Calculated properties

| Formula | Case | Method | Remark | Bader atomic charge q(C) in the electronic ground state [e] | Final-state partial charge on C from Bader analysis, including the charge of the core hole [e] | Adsorbate Bader electron gain in the core-hole state (overstates charge transfer) |
|---|---|---|---|---|---|---|
| bare Mo(110) surface | C atom (in C4H9S; bonded to 2 H, C and S) of reacted BuSH (split into C4H9S (on Mo) and H (on Mo)), coverage 0.89 × 10¹⁴ cm⁻² | r²SCAN on r²SCAN+rVV10 geometries | other products may be lower | -0.09 | -1.05 | 0.71 |